First-principles data

We ran r²SCAN on Cd₄PbTe₅ (space group #166) (under 3 GPa) and found that its relative volume variation is -5.092 %.
When Na₂TlCl₅ (space group #107) is calculated with PET-OMAD-S (machine-learned potential), the average volume per atom is 39 Å³ per atom.
When Zn₃Bi₂ (space group #164) is calculated with GGA-PBEsol, the K0 is 53 GPa.
When KScSe₂ (space group #127) is calculated with GW (G0W0 from r2SCAN), the calculated band gap is 2.3 eV.
We ran HSE03 on ordered TiGa₀.₅Al₁.₅ (space group #166) (remark: without LO-TO splitting) and found that its highest-frequency Γ mode without LO–TO splitting is 546 cm⁻¹.
We ran r²SCAN on titanium trialuminide (TiAl₃) (space group #225) and found that its average volume per atom is 16 Å³ per atom.
When KAlSTe (space group #24) (at the lattice parameters of AgAlSTe) is calculated with GGA-PBEsol, the average electron effective mass is 0.42 m₀.
We ran GGA-PBEsol on Pb₃SnMgTe₅ (space group #160) (ε_[11-20] = -1%, uniaxial) and found that its hole conductivity effective mass (directional harmonic mean) is 0.115 m₀, its strain energy is 0.491 meV/atom and its applied uniaxial stress (σ > 0 for tension) is -0.499 GPa.